Computed values

[rev-vdW-DF2] bilayer of α-In2Se3-type Al2Te3 (fourfold side down) on α-In2Se3-type Al2Te3 (fourfold side up) midway between AcBbA BcCaB and AcBbA CaAbC stacking, stacking order: bottom → top, anions: uppercase (remark: not checked against measurements; sensitive to the choice of valence shells): E_rel w.r.t. AcBbA BcCaB stacking = 19.46 meV per unit cell, vdW gap d_vdW (atomic plane to atomic plane) = 3.622 angstrom